[SevenNet-l3i5 (machine-learned potential)] monoclinic VNbTa2O10 (Pm, monoclinic), -0.75% uniaxial strain along [001]: energy relative to the unstrained cell = 0.467 meV/atom, uniaxial stress, positive in tension = -1.434 GPa
[MACE-MPA-0 (machine-learned potential)] CoCrSi2 (P21), +4.5% shear strain between [001] and [010]: energy relative to the unstrained cell = 7.517 meV/atom, shear stress = 4.602 GPa
[PET-OMAD-S (machine-learned potential)] ordered MgI1.25Br0.75, two-dimensional (2D) nanosheet, +3% biaxial strain in its plane: energy relative to the unstrained cell = 9.357 meV/atom, mean in-plane stress, positive in tension = 1.006 N/m
[GFN1-xTB (tight binding)] GaAl2As3 (P3m1), +0.5% biaxial strain in the (0001) plane: energy relative to the unstrained cell = 0.428 meV/atom, mean in-plane stress, positive in tension = 0.616 GPa
[SevenNet-l3i5 (machine-learned potential)] orthorhombic Ni11PdFe2Mn2 (Amm2, orthorhombic), +2% biaxial strain in the (100) plane: energy relative to the unstrained cell = 4.832 meV/atom, mean in-plane stress, positive in tension = 3.241 GPa
[MACE-MPA-0 (machine-learned potential)] monoclinic Al6P3As2Sb (C2, monoclinic), +3.6% shear strain between [010] and [001]: energy relative to the unstrained cell = 4.781 meV/atom, shear stress = 1.861 GPa
[PET-OMat-S (machine-learned potential)] TiSiO4 (Cmmm), -0.5% biaxial strain in the (001) plane: energy relative to the unstrained cell = 0.643 meV/atom, mean in-plane stress, positive in tension = -2.175 GPa
[SevenNet-0 (machine-learned potential)] FeB-type YNi (Pnma), +2.25% biaxial strain in the (100) plane, other dimensions held: energy relative to the unstrained cell = 11.49 meV/atom, mean in-plane stress, positive in tension = 3.851 GPa
[BKS (force field)] α-quartz SiO2 (P3121, trigonal), +2% biaxial strain in the (0001) plane, other dimensions held: energy relative to the unstrained cell = 3.002 meV/atom, mean in-plane stress, positive in tension = 1.819 GPa
[PET-OMat-S (machine-learned potential)] galena (PbS) (Fm-3m), +2.4% uniaxial strain along [001], other dimensions held: energy relative to the unstrained cell = 5.132 meV/atom, uniaxial stress, positive in tension = 2.421 GPa
[PBEsol+D3] tetragonal ordered Sn0.2Si0.8C (I-4m2, tetragonal), +3.6% shear strain between [100] and [001]: energy relative to the unstrained cell = 8.934 meV/atom, shear stress = 6.967 GPa
[GGA-PBE] GeSi3 (R3m), +2% biaxial strain in the (0001) plane, other dimensions held: energy relative to the unstrained cell = 10.60 meV/atom, mean in-plane stress, positive in tension = 3.833 GPa
[rVV10] ZrHf2SSe5 (P3m1), +0.5% uniaxial strain along [0001]: energy relative to the unstrained cell = 0.079 meV/atom, uniaxial stress, positive in tension = 0.196 GPa
[GGA-PBE] hcp Cu (P63/mmc), +2.4% biaxial strain in the (11-20) plane, other dimensions held (remark: doubtful): energy relative to the unstrained cell = 12.26 meV/atom
[GFN1-xTB (tight binding)] hexagonal ordered W0.5Mo0.5SSe (P-6m2, hexagonal), -3.6% biaxial strain in the (0001) plane, other dimensions held (remark: doubtful: it relaxed to a cell whose proportions differ from the given one's by over 8%): energy relative to the unstrained cell = 30.87 meV/atom, mean in-plane stress, positive in tension = -8.146 GPa
[MACE-MPA-0 (machine-learned potential)] monoclinic CuNiTi2 (P21/m, monoclinic), +0.75% uniaxial strain along [001]: energy relative to the unstrained cell = 0.404 meV/atom, uniaxial stress, positive in tension = 1.236 GPa